{"compound": "SnO2 (tin oxide)", "space_group": "No. 136", "system": "rutile-type, [001] uniaxial tension, all other stress components relaxed", "method": "r2SCAN", "remark": "not checked against measurements; in r2SCAN an instability sets in before the peak", "engineering strain corresponding to the ideal tensile strength [%]": 27.5}
{"compound": "ZrN (zirconium nitride)", "space_group": "No. 225", "system": "under [111] uniaxial tensile stress", "method": "r2SCAN", "remark": "not checked against measurements; in r2SCAN an instability sets in before the peak", "engineering strain corresponding to the ideal tensile strength [%]": 42.5}
{"compound": "RuO2", "space_group": "P42/mnm", "system": "rutile-type structure, in tension along [100], other stresses relaxed", "method": "r2SCAN", "remark": "not checked against measurements; run without spin, though a magnetic state lies lower at the highest stress; in r2SCAN an instability sets in before the peak", "engineering strain corresponding to the ideal tensile strength [%]": 27.5}
{"compound": "GeTe", "space_group": "R3m", "system": "polar rhombohedral structure, in tension along [2-1-10], other stresses relaxed", "method": "PBEsol", "remark": "not checked against measurements; in r2SCAN an instability sets in before the peak", "engineering strain corresponding to the ideal tensile strength [%]": 17.5}
{"compound": "CdSe (cadmium selenide)", "space_group": "No. 216", "system": "under [100] uniaxial tensile stress", "method": "RPBE", "remark": "not checked against measurements; in r2SCAN an instability sets in before the peak", "engineering strain corresponding to the ideal tensile strength [%]": 47.5}